Calculated properties

Q: What does DFT-r2SCAN give for the fluorine-zinc pair (F_i–Zn_Si) in elemental silicon (charge 0, Cs symmetry, local vibrational mode: the only one, mainly a stretch of Si-F)?
A: The ν_harm is 763 1/cm, the vibrational wavenumber in the harmonic approximation using a cell with 64 sites and a single k point is 751 1/cm and the harmonic vibrational frequency with silicon-30 substituted for silicon-28 at a site 1.64 Å from the defect's fluorine atom is 754 1/cm.

Task: estimate the DFT-r2SCAN result for a freestanding 2.9-nm-thick (110)-oriented thin film of cubic molybdenum [Im-3m, #229] (13-atomic-layer-thick film) (remark: not checked against measurements).
Answer: formation energy per atom relative to the parent bulk crystal at 0 K 0.206 eV per atom and surface excess energy based on nominal area at 0 K 3.05 J m-2

Task: estimate the r2SCAN-D4/SMD//B3LYP-D4 result for the Si(NH2)3-NHSi(NH2)3 + H3O⁺ acid hydrolysis reaction in water (Si–N cleavage, silicon nitride cluster model) (with 3 extra explicit water molecules and 1 M etchant, via an associative route) (remark: this method missed its lab check; the change with temperature is unreliable; probably overstates the barrier, as another protonated group would leave first; another path, with a much lower barrier, may be taken instead; ωB97M-V's Si-N barriers are far below those from measured etch rates).
Answer: log10 of the reaction rate per bond in 1/s from the Eyring equation at 80 °C with 1 M etchant 5.4 and log10 of the reaction rate per bond in 1/s from the Eyring equation at 160 °C with 1 M etchant 6.9

Q: What does DFT-r2SCAN give for the 11 O atoms (those within 4 Å of the defect) at an O vacancy (charge 0; the missing O was bonded to 1 In and 3 Zn; nearest metals Zn at 1.5 Å, Zn at 1.6 Å, In at 2.0 Å, Zn at 3.1 Å and Ga at 3.6 Å) in amorphous In-Ga-Zn oxide (In:Ga:Zn = 2:1:2) (remark: not checked against measurements; a learned potential made the glass)?
A: The site-averaged initial-state O 1s CLBE shift relative to the same sites without the defect is -0.16 eV.

Q: What does DFT-HSE06 give for an N vacancy in the near-interface region of Si3N4 on polar-face GaN (6.0-Å depth in GaN relative to interface 2, (000-1) (N-polar) GaN face adjoining Si3N4, bonded to 4 Ga atoms) (remark: one site in one model; this method missed its lab check)?
A: The vertical trap level above EV of GaN, charge state 0 → -1 is 3.90 eV, the reorganisation energy released in charge state -1 after vertical charge transition from 0 is 0.71 eV, the vertical trap level above EV of GaN, charge state -1 → 0 is 2.41 eV, the reorganisation energy released in charge state 0 after vertical charge transition from -1 is 0.78 eV and the ΔQ = (Σ mi ΔR_i²)^½ between charge states 0 and -1 is 3.1 amu^½ Å.

Q: What does B3LYP-D4/C-PCM give for the fourth transition state in the aqueous cleavage of the Ge-O bond of Ge(OH)F2-OGe(OH)3 (a cluster model of GeO2) by F⁻ (3 further explicit waters, etchant at 1 mol/L, associative path; at this point: Ge-O breaks)?
A: The germanium–oxygen separation along the bond to the leaving group is 2.640 Å and the unsigned wavenumber of the imaginary mode is 46 1/cm.

Q: What does r2SCAN+rVV10 give for lone aluminum adatom on suspended monolayer 1H-WS2 with one W and three of its coordinating S atoms missing, cut from the upper surface (deposited from above, final relaxed position) (remark: this method missed its lab check)?
A: The z − z_mid, with z_mid the mid-plane of the sheet is -0.06 Å.

Q: What does rev-vdW-DF2 give for the splitting of surface-bound HI into adsorbed hydrogen and iodine atoms on Si-terminated Mo3Si(110)?
A: The breaking I-H bond distance at the TS is 1.72 Å, the ν_imag of the transition state (magnitude, slab frozen) is 461 1/cm, the net adsorbate charge at the transition state from Bader analysis is -0.03 e and the E_ZPE(TS) − E_ZPE(IS) is -0.05 eV.

Q: What does r2SCAN+rVV10 give for one CO2 molecule in methyl-terminated OSG (SiCOH) with Me/Si ≈ 0.33 (Si30C10O55H30 cell) (at rest in the deepest energy well of a single cell, centered 3.04 Å from the closest atom of the undisturbed matrix, with a closest contact of 2.82 Å between O and H) (remark: the glass is a bond-switching model)?
A: The net Bader charge on the molecule is -0.02 e, the r_max (longest bond in the molecule) is 1.169 Å, the largest single-atom displacement of the glass network is 0.13 Å and the host strain energy is 0.01 eV.

Task: estimate the DFT-r2SCAN result for an O atom (bonded to 3 In and 1 Zn; 3.38 Å from the defect) at an O vacancy (charge +2; the missing O was bonded to 1 In, 1 Ga and 2 Zn; nearest metals Zn at 2.3 Å, In at 2.7 Å, Zn at 2.7 Å, Ga at 2.9 Å and Ga at 3.3 Å) in amorphous phase of In-Ga-Zn-O with 3:1:2 cation stoichiometry (remark: not checked against measurements; a learned potential made the glass; without the cell's charged background, about 0.2 eV higher per unit of positive charge; with the core hole its sign may differ).
Answer: initial-state ΔBE(O 1s) vs. the O mean in the defect-free film 0.25 eV and initial-state O 1s core-level shift (CLS) from the same atom's binding energy in the pristine structure 0.03 eV

Q: What does DFT-r2SCAN give for Ti on Al's site in NiAl [Pm-3m] (CsCl type structure, 108-site supercell) (remark: not checked against measurements; the lone C has another site of nearly the same energy)?
A: The site preference energy (by which it's more stable than Ti on Ni's site, with the chemical potentials of the host's elements equally far below the pure elements') is 1.49 eV.

Task: estimate the LAK on r2SCAN geometries result for an In atom (bonded to 5 O at 2.01 to 2.28 Å) in amorphous InGaZnO4 (defect-free, quenched sample 2) (remark: such values missed their lab check, which had only other elements; a learned potential made the glass; the sign means little, as η is near 1).
Answer: ¹¹⁵In quadrupolar coupling constant C_Q -205 MHz